Computed values

1. CaRu4Ge6 (space group I-42m): r2SCAN reflectance dip wavelength 650 nm, reflectance at the local minimum of the reflection spectrum 42 %
2. Yb4Ni6Al23 (space group C2/m): r2SCAN reflectance dip wavelength 560 nm, reflectance at the local minimum of the reflection spectrum 56 %
3. YIr3B (space group Pm-3m): r2SCAN reflectance dip wavelength 650 nm, reflectance at the local minimum of the reflection spectrum 43 %
4. Ta6PtIn (space group Pm-3): r2SCAN reflectance dip wavelength 420 nm, reflectance at the local minimum of the reflection spectrum 53 %
5. Sc3GaO (space group Pm-3m): r2SCAN reflectance dip wavelength 600 nm, reflectance at the local minimum of the reflection spectrum 50 %
6. CsRb4NaBi2 (space group P-6m2): r2SCAN+rVV10 reflectance dip wavelength 510 nm, reflectance at the local minimum of the reflection spectrum 21 %
7. NbTcSi (space group P-62m): r2SCAN reflectance dip wavelength 510 nm, reflectance at the local minimum of the reflection spectrum 53 %
8. YIr2 (space group P6_3/mmc): r2SCAN reflectance dip wavelength 720 nm, reflectance at the local minimum of the reflection spectrum 58 %
9. LaYAg2Sb4 (space group P4mm): r2SCAN+rVV10 reflectance dip wavelength 600 nm, reflectance at the local minimum of the reflection spectrum 45 %
10. Ba2Mg6Al3 (space group P-62m): r2SCAN reflectance dip wavelength 590 nm, reflectance at the local minimum of the reflection spectrum 50 %
11. Hf2ZrIrAg2Al3 (space group Amm2): r2SCAN reflectance dip wavelength 540 nm, reflectance at the local minimum of the reflection spectrum 44 %
12. Mg2Ag2Zn3 (space group C2/m): r2SCAN reflectance dip wavelength 440 nm, reflectance at the local minimum of the reflection spectrum 70 %
13. Sc4C2BiP (space group P-6m2): r2SCAN reflectance dip wavelength 720 nm, reflectance at the local minimum of the reflection spectrum 39 %
14. SrZn3Sb3 (space group P6_3/m): r2SCAN+rVV10 reflectance dip wavelength 710 nm, reflectance at the local minimum of the reflection spectrum 22 %
15. SrLa3Ni8 (space group R3m): r2SCAN reflectance dip wavelength 570 nm, reflectance at the local minimum of the reflection spectrum 51 %
16. MoN (space group P6_3/mmc): r2SCAN reflectance dip wavelength 450 nm, reflectance at the local minimum of the reflection spectrum 36 %
17. BaZn2Al4 (space group Cmmm): r2SCAN reflectance dip wavelength 480 nm, reflectance at the local minimum of the reflection spectrum 67 %
18. Ni5S4 (space group I-42m): r2SCAN reflectance dip wavelength 460 nm, reflectance at the local minimum of the reflection spectrum 45 %
19. PdBi4 (space group P4/nbm): r2SCAN+rVV10 reflectance dip wavelength 700 nm, reflectance at the local minimum of the reflection spectrum 63 %
20. YRh3Ge2 (space group P6/mmm): r2SCAN reflectance dip wavelength 470 nm, reflectance at the local minimum of the reflection spectrum 39 %
21. LaAg2Al4Si (space group P4/nmm): r2SCAN reflectance dip wavelength 500 nm, reflectance at the local minimum of the reflection spectrum 50 %
22. Sc5IrPt4 (space group P4/mmm): r2SCAN reflectance dip wavelength 440 nm, reflectance at the local minimum of the reflection spectrum 18 %
23. Sc2Pt3In (space group P-3m1): r2SCAN reflectance dip wavelength 460 nm, reflectance at the local minimum of the reflection spectrum 28 %
24. Sc2PTe (space group R3m): r2SCAN reflectance dip wavelength 610 nm, reflectance at the local minimum of the reflection spectrum 35 %